DFT results

LDA run on AuSe (space group No. 186) finished: average DOS within approximately ±0.2 eV of the Fermi level = 0.709 states/eV per atom
PBEsol run on EuIn₂As₂ (space group No. 194) (remark: doubtful) finished: average DOS within approximately ±0.2 eV of the Fermi level = 0.244 states/eV per atom, spin polarization P close to the Fermi level = 87.30 %
PBE run on Ta3NbC4 (space group Cmmm) finished: average DOS within approximately ±0.2 eV of the Fermi level = 0.325 states/eV per atom
PBEsol+U run on ordered Ba₀.₅Ca₀.₅CrO₃ (space group No. 123), FM state finished: average DOS within approximately ±0.2 eV of the Fermi level = 0.500 states/eV per atom, spin polarization P close to the Fermi level = 99.88 %, largest single-site spin moment (m_max) = 2.158 μ_B
r2SCAN run on FeNiH₄ (space group No. 65) finished: average DOS within approximately ±0.2 eV of the Fermi level = 0.271 states/eV per atom, spin polarization P close to the Fermi level = -47.44 %, largest single-site spin moment (m_max) = 2.436 μ_B
PBEsol run on Cu₇Zn (space group No. 10), ε_[100] = -1%, uniaxial finished: average DOS within approximately ±0.2 eV of the Fermi level = 0.322 states/eV per atom, uniaxial stress (+ tensile, − compressive) = -1.646 GPa
PBE+SOC run on ZrPtGe2 (space group Pmn21), +2.4% biaxial strain in the (010) plane finished: average DOS within approximately ±0.2 eV of the Fermi level = 0.412 states/eV per atom
PBEsol run on B2 ZrRh finished: average DOS within approximately ±0.2 eV of the Fermi level = 0.929 states/eV per atom, Fermi-surface average of vF = 5.613 10⁵ m/s
PBEsol run on Re₃Mn₃Pt₂ (space group No. 38) (remark: doubtful) finished: average DOS within approximately ±0.2 eV of the Fermi level = 0.465 states/eV per atom
PBE+D3(BJ) run on Sn₄PbGe₃ (space group No. 6) finished: average DOS within approximately ±0.2 eV of the Fermi level = 0.096 states/eV per atom
SCAN run on Pt₃Li (space group No. 221) finished: average DOS within approximately ±0.2 eV of the Fermi level = 0.500 states/eV per atom
PBEsol run on Mn₂CoNi (space group No. 10) (remark: not the ground state) finished: average DOS within approximately ±0.2 eV of the Fermi level = 1.556 states/eV per atom, Fermi-surface average of vF = 2.015 10⁵ m/s, spin polarization P close to the Fermi level = 8.41 %, largest single-site spin moment (m_max) = 1.950 μ_B
PBEsol run on hexagonal WC (space group No. 187), at a pressure of 12 GPa finished: average DOS within approximately ±0.2 eV of the Fermi level = 0.143 states/eV per atom, direction-averaged Drude plasma frequency = 3.468 eV, in-plane Drude plasma frequency = 3.483 eV, free-carrier plasma energy in the c direction = 3.439 eV, directionally averaged resistivity–mean free path product = 23.64 10⁻¹⁶ Ω m², basal-plane ρλ = 22.69 10⁻¹⁶ Ω m²
LDA run on Ru, ε_biax = +0.75% in the (101̄0) plane finished: average DOS within approximately ±0.2 eV of the Fermi level = 0.786 states/eV per atom, Fermi-surface average of vF = 6.665 10⁵ m/s, E(ε) − E(0) = 2.983 meV per atom, ⟨σ∥⟩ (tension positive) = 5.610 GPa
PBE run on LuTiAl2O6 (space group P4/mmm) finished: average DOS within approximately ±0.2 eV of the Fermi level = 0.305 states/eV per atom, spin polarization P close to the Fermi level = 100 %, largest single-site spin moment (m_max) = 0.959 μ_B
LDA run on NiAl (space group No. 12) finished: average DOS within approximately ±0.2 eV of the Fermi level = 0.512 states/eV per atom